DFT results

r2SCAN run on monoclinic Zr₄Bi₂O₁₁ [C2/c, monoclinic] finished: hole effective mass in the heaviest direction = 13.35 m₀, separation ΔE between the top valence band and the next lower band at the hole band edge = 0.11 eV, minimum splitting between the top two valence bands near the VBM = 0.00 eV, absolute VBM offset between spin channels = 0.00 eV
r2SCAN run on wurtz-stannite MgCu₂SiS₄ finished: hole effective mass in the heaviest direction = 3.99 m₀, separation ΔE between the top valence band and the next lower band at the hole band edge = 0.14 eV, minimum splitting between the top two valence bands near the VBM = 0.10 eV, absolute VBM offset between spin channels = 0.00 eV
a calculation of effective masses (r²SCAN on HSE06's structure, without spin-orbit coupling) run on monoclinic Ga₄SrO₇ [C2/c, monoclinic] (remark: or more) finished: hole effective mass in the heaviest direction = 50 m₀
r2SCAN run on wurtzite GaP [P63mc] finished: hole effective mass in the heaviest direction = 0.89 m₀, separation ΔE between the top valence band and the next lower band at the hole band edge = 0.00 eV, minimum splitting between the top two valence bands near the VBM = 0.00 eV, absolute VBM offset between spin channels = 0.00 eV [observed: GaP (F-43m): hole mass = 0.6 m_e (single value)]
r2SCAN run on monoclinic LaKSiS₄ [P2₁, monoclinic] (remark: or more) finished: hole effective mass in the heaviest direction = 50 m₀
a calculation of effective masses (r²SCAN on HSE06's structure, without spin-orbit coupling) run on SrAl4O7 [C2/c] (remark: or more) finished: hole effective mass in the heaviest direction = 50 m₀
r2SCAN run on zinc-blende BeTe finished: hole effective mass in the heaviest direction = 0.41 m₀, separation ΔE between the top valence band and the next lower band at the hole band edge = 0.00 eV, minimum splitting between the top two valence bands near the VBM = 0.00 eV, absolute VBM offset between spin channels = 0.00 eV